Calculated properties

Crystal  Symmetry  Case  Theory  Remark  Result
O8Si3Sn  Cmmm  +1.12% shear strain between [010] and [001]  r²SCAN  -  harmonic average of the effective mass of holes over crystal directions 1.368 m_0; energy difference ΔE with respect to the unstrained lattice 0.447 meV per atom; shear component of the stress tensor 1.468 GPa
AlGa2N3  Immm  +1% uniaxial strain along [001]  GGA-PBEsol  -  harmonic average of the effective mass of holes over crystal directions 0.599 m_0; energy difference ΔE with respect to the unstrained lattice 1.040 meV per atom; applied uniaxial stress (σ > 0 for tension) 4.125 GPa
beta-O8P2Pb3  -  -  LDA  -  harmonic average of the effective mass of holes over crystal directions 1.761 m_0
Pb2HgI6  P3m1  -  rev-vdW-DF2  -  harmonic average of the effective mass of holes over crystal directions 0.904 m_0
α-PbO2-type GeO2  -  -  GGA-PBEsol  doubtful  harmonic average of the effective mass of holes over crystal directions 0.820 m_0
O6Sn2TiZr  I4mm  -  MS2  -  harmonic average of the effective mass of holes over crystal directions 0.462 m_0
SnPtS4  P2/m  -  mBJ  -  harmonic average of the effective mass of holes over crystal directions 0.591 m_0
InN3Sc2  P-3m1  at 1.5 GPa  GGA-PBE  -  harmonic average of the effective mass of holes over crystal directions 0.409 m_0